Simulation summary

Si(111) covered by 1 ML H (one per top Si atom), etch step (*Si)GeI3 + HF(g) → *SiH + GeI3F(g) (HF breaking the last Ge-Si back bond), 1.15 nm² cell | HSE06-D3(BJ)//r2SCAN+rVV10 with a CCSD(T) cluster correction (remark: r2SCAN+rVV10 missed its lab check on barriers) | activation barrier (from the adsorbed state) 2.82 eV | transition-state energy (relative to the separated reactants) 2.63 eV | reverse barrier (from the adsorbed products) 2.54 eV